Simulation summary

sinoite (Si2ON2), point defect Nb_Si / DFT-r2SCAN (remark: the spin is unsure) / Nb local moment for q = -2 (PAW sphere): 0.58 Bohr magnetons
cubic Y2O3 in Ia-3, Nb on Y's site, on the 8a site with 6 O neighbours at a mean 2.28 Å / DFT-r2SCAN (remark: the spin is unsure) / Nb local moment for q = -1 (PAW sphere): 1.97 Bohr magnetons